Computed values

NbLi2SbO6 (#146), R3-type order, 77% pairs of dissimilar atoms / SevenNet-0 (machine-learned potential) / relative energy vs. the R3 ordering with 46% heteroatomic pairs: -2.163 meV per atom
AlInSc2O6 (#146), R3-type order, 23% pairs of dissimilar atoms / SevenNet-l3i5 (machine-learned potential) / relative energy vs. the R3 ordering with 46% heteroatomic pairs: 4.849 meV per atom
AlGa2ScO6 (#146), R3-type order, 23% pairs of dissimilar atoms / SevenNet-l3i5 (machine-learned potential) / relative energy vs. the R3 ordering with 46% heteroatomic pairs: -8.793 meV per atom
NbAlMg2O6 (#146), R3-type order, 77% pairs of dissimilar atoms / PET-OMat-S (machine-learned potential) / relative energy vs. the R3 ordering with 46% heteroatomic pairs: 23.23 meV per atom
BiNbLi2O6 (#146), R3-type order, 23% pairs of dissimilar atoms / SCAN (remark: doubtful: it includes the strain energy of another functional's geometry) / relative energy vs. the R3 ordering with 46% heteroatomic pairs: 89.21 meV per atom